DFT results

- RuTa₅ (space group Cmmm, no. 65): PBEsol density of states within about 0.2 eV of the Fermi energy 0.779 states/eV per atom